Computed values

MnTe in Fm-3m, +1.5% biaxial strain in the (111) plane | PBEsol (remark: not the ground state) | a: 5.621 Å | D_calc: 6.832 g/cm³ | average nearest-neighbour interatomic distance: 2.810 Å | shortest bond length from Te to its first coordination sphere: 2.810 Å | longest Te–X distance (X = first-shell neighbor): 2.810 Å | strain perpendicular to the (111) plane: -1.389 % [lab value: unstrained MnTe (hexagonal, P63/mmc): density = 6 g/cm³ (298 K)]